Compound, Case, Method, Remark, Initial-state ΔBE(Ga 1s) vs. the Ga mean in the defect-free film [eV], "ΔEB(Ga 1s, initial state) with respect to the same site in the defect-free cell [eV]"
amorphous ternary oxide containing gallium and zinc in a mole ratio of 2 to 1, "Ga atom (bonded to 4 O; 3.65 Å from the defect) at interstitial H (charge -1; as H on metal; nearest metals Ga at 1.5 Å, Zn at 2.4 Å, Ga at 2.5 Å, Ga at 2.9 Å and Ga at 3.3 Å)", r²SCAN, "not checked against measurements; a learned potential made the glass; usually not the lowest form at this charge; without the cell's charged background, about 0.2 eV higher per unit of positive charge; with the core hole its sign may differ", -0.05, 0.06
amorphous ternary oxide containing gallium and zinc in a mole ratio of 5 to 1, "Ga atom (bonded to 5 O; 3.90 Å from the defect) at interstitial H (charge +1; as a hydroxyl; nearest metals Ga at 2.4 Å, Ga at 2.5 Å, Ga at 2.9 Å, Ga at 3.1 Å and Zn at 3.3 Å)", r²SCAN, "not checked against measurements; a learned potential made the glass; without the cell's charged background, about 0.2 eV higher per unit of positive charge; with the core hole its sign may differ", 0.06, -0.04
amorphous ternary oxide containing indium and gallium in a mole ratio of 1 to 5, "Ga atom (bonded to 4 O; 3.34 Å from the defect) at interstitial H (charge -1; as a hydroxyl; nearest metals Ga at 2.3 Å, Ga at 2.5 Å, Ga at 2.6 Å, Ga at 2.7 Å and Ga at 2.7 Å)", r²SCAN, "not checked against measurements; a learned potential made the glass; metals trap two of the electrons, and in HSE06 such forms are almost never as stable as charge +1; includes a lasting rearrangement of the glass; without the cell's charged background, about 0.2 eV higher per unit of positive charge; with the core hole its sign may differ", 0.38, -0.10
amorphous phase of In-Ga-Zn-O with 1:4:1 cation stoichiometry, "Ga atom (bonded to 5 O; 3.70 Å from the defect) at an O vacancy with one H 3.1 Å away (charge -1; as H on metal; the missing O was bonded to 3 Ga; the metals nearest to the vacant site are Ga at 1.6 Å, Ga at 2.3 Å, Ga at 2.6 Å, Ga at 3.0 Å and Zn at 3.2 Å)", r²SCAN, "not checked against measurements; a learned potential made the glass; it may ionize in a larger cell; metals trap two of the electrons, and in HSE06 such forms are almost never as stable as charge +1; includes a lasting rearrangement of the glass; without the cell's charged background, about 0.2 eV higher per unit of positive charge; with the core hole its sign may differ", -0.20, 0.05
amorphous Ga2O3, "Ga atom (bonded to 4 O; 3.96 Å from the defect) at an O vacancy (charge +2; the missing O was bonded to 3 Ga; nearest metals Ga at 1.9 Å, Ga at 2.2 Å, Ga at 2.9 Å, Ga at 3.0 Å and Ga at 3.2 Å)", r²SCAN, "not checked against measurements; a learned potential made the glass; includes a lasting rearrangement of the glass; without the cell's charged background, about 0.2 eV higher per unit of positive charge; with the core hole its sign may differ", 0.59, 0.32